ordered Hg$_{0.5}$Zn$_{0.5}$S$_{0.25}$Te$_{0.75}$ (space group Pmmm, #47) by DFT (PBEsol) → formation energy -0.10 eV per atom
Ti3Nb3CN5 (space group P3m1) by hybrid DFT (HSE06) (remark: doubtful: it includes the strain energy of another functional's geometry) → formation energy -1.38 eV per atom
ordered Ga$_{0.2}$In$_{0.6}$Al$_{0.2}$N (space group R3m, #160) by hybrid DFT (HSE06) → formation energy -0.26 eV per atom
ordered CaAl$_{0.5}$Ga$_{0.5}$SnH (space group P3m1, #156) by MACE-MPA-0 (machine-learned potential) → formation energy -0.40 eV per atom
AlPd$_{3}$ (space group Fm$\bar{3}$m, #225) by PET-MAD-S 1.6 (machine-learned potential) → formation energy -0.59 eV per atom
InMn$_{2}$CuTe$_{4}$ (space group I$\bar{4}$2m, #121) by DFT (r2SCAN) → formation energy -0.48 eV per atom
CaSiH$_{6}$ (space group R$\bar{3}$, #148) by RPA@r²SCAN → formation energy -0.15 eV per atom
Ge$_{6}$SnS$_{3}$Se$_{4}$ (space group Cm, #8) by DFT (PBEsol) → formation energy -0.27 eV per atom
GaCoOsZr (space group F$\bar{4}$3m, #216) by RPA@r²SCAN → formation energy -0.36 eV per atom
PbAl2ZrO6 (space group R32) by DFT (r2SCAN) → formation energy -2.79 eV per atom
Sn$_{4}$PbS$_{5}$ (space group C2/m, #12) by DFT (r2SCAN) → formation energy -0.45 eV per atom
MnCa$_{2}$O$_{3}$Br (space group P4/nmm, #129) by r²SCAN+D3(BJ) (remark: not the ground state) → formation energy -2.74 eV per atom